HfPt7 in Fm-3m | HSE06 hybrid DFT | density of states N(E) averaged over approximately EF ± 0.2 eV: 0.795 states/eV per atom | isotropic shear modulus μ (Hill approximation): 74.30 GPa | Hill Young's modulus EH: 203.3 GPa | single-crystal elastic constant C11: 323.8 GPa | single-crystal elastic constant C12: 222.9 GPa | single-crystal elastic constant C44: 96.35 GPa
LiNaNb2Se6 in Pmm2, No. 25 | vdW-DF3-opt2 | density of states N(E) averaged over approximately EF ± 0.2 eV: 0.169 states/eV per atom
Nb4Se3S in P-6m2 | vdW-DF-cx (remark: doubtful: the average over energy may be far from the value at the Fermi level itself, and can even change the other way) | density of states N(E) averaged over approximately EF ± 0.2 eV: 0.548 states/eV per atom
TaVGa2 in Amm2, No. 38, (001) biaxial strain, ε = +0.8% | rev-vdW-DF2 | density of states N(E) averaged over approximately EF ± 0.2 eV: 0.360 states/eV per atom | mean magnitude of the group velocity on the Fermi surface: 3.308 10⁵ m/s